Computed values

r2SCAN+rVV10 gives scandium(III) selenide (Sc2Se3) (R-3c, no. 167) a magnetic moment of 0.0 μB per atom. r2SCAN predicts that MnAl2 (P4/nmm, no. 129) has a magnetic moment of 0.0 μB per atom. r2SCAN predicts that SrZr2VN5 (Pnma, no. 62) has a magnetic moment of 0.0 μB per atom. r2SCAN+rVV10 gives Ba4CuAlSb4 (I222, no. 23) a magnetic moment of 0.0 μB per atom. r2SCAN predicts that NiPd8Be7 (Pm-3m) has a magnetic moment of 0.0 μB per atom. r2SCAN+rVV10 gives ZnNi3S4 (P3m1, no. 156) a magnetic moment of 0.0 μB per atom. r2SCAN predicts that Ca4Nd4Cu3Al2O16 (I4/mmm, no. 139) (remark: 4f moments left out) has a magnetic moment of 0.0 μB per atom. r2SCAN predicts that V3In2Sn5 (Cmce, no. 64) has a magnetic moment of 0.0 μB per atom. r2SCAN+rVV10 predicts that ScS2 (Immm, no. 71) has a magnetic moment of 0.0 μB per atom. r2SCAN predicts that K5Sr4Ta5Tc4O27 (P4/mmm) has a magnetic moment of 0.0 μB per atom. r2SCAN+rVV10 predicts that Sb2SiTe5 (C2/c, no. 15) has a magnetic moment of 0.0 μB per atom. r2SCAN gives Co6AlGe (P4/mmm, no. 123) a magnetic moment of 1.1 μB per atom. r2SCAN predicts that TaIr12In3B2 (P-4m2, no. 115) has a magnetic moment of 0.0 μB per atom. r2SCAN+rVV10 gives PdGa2Se4 (C2/m, no. 12) a magnetic moment of 0.0 μB per atom. r2SCAN+rVV10 gives RuAu3P3 (P21/m, no. 11) a magnetic moment of 0.0 μB per atom. r2SCAN+rVV10 predicts that BeCN2 (Pna21) has a magnetic moment of 0.0 μB per atom.